## Ge5SSe2Te2 [Cm], (010) surface, 4.0 Å film
GGA-PBEsol results
mean nearest-neighbor separation: 2.549 Å
z_max − z_min of the slab's atomic positions: 2.150 Å
minimum interatomic distance: 2.400 Å

## MnP-type WP [Pnma], neutral P vacancy, 32-atom cell
r²SCAN results
average DOS within approximately ±0.4 eV of the Fermi level: 0.486 states/eV per atom

## Cu3Al4 [C2/m], (100) surface, 17.4 Å film
MACE-MPA-0 (machine-learned potential) results
E_surf: 0.9 J/m^2

## WMoTe4 [#187], Al at the Mo position, 1 out of 4
GGA-PBE results
total spin magnetic moment of the cell: 0.997 μB
maximum site-projected spin moment: 0.283 μB

## ScIn2AlN4 [#8], (010)-oriented surface, thickness t = 3.4 Å
GGA-PBE results
calculated E_gap: 1.8 eV

## CoAl2 [#139], (001)-oriented surface, thickness t = 8.3 Å
GGA-PBEsol results
E_surf: 1.8 J/m^2

## Mg4SnSiGe2O12 [#1]
GGA-PBEsol results
formation energy: -2.2 eV per atom

## B2 FeRh [Pm-3m], (110) surface, 4.2 Å film
PW91 results
average DOS within approximately ±0.2 eV of the Fermi level: 0.836 states/eV per atom
electron spin polarization in an energy window around E_F: -44.10 %
maximum site-projected spin moment: 3.227 μB

## BiTeI [#186], two-dimensional crystal, 2 ML
r²SCAN+D4 results
calculated E_gap: 1.4 eV
experiment: bulk BiTeI (P3m1): optical gap 0.46 eV (light polarised E parallel to c, possibly direct transition)

## W3Mo2 [#69]
PET-OMAD-S (machine-learned potential) results
atomic volume: 16 Å³/atom

## SnCu, slab model of the (10-10) surface, about 11 Å thick, with aluminum in place of the outermost tin
r²SCAN+rVV10 results
E_vac − E_F: 4.3 eV

## NbW2 [#139]
GGA-PBE results
lattice constant a: 3.215 Å
length of lattice vector c: 9.694 Å
crystallographic density D_x: 15.27 g/cm³
mean nearest-neighbor separation: 2.770 Å
minimum interatomic distance: 2.751 Å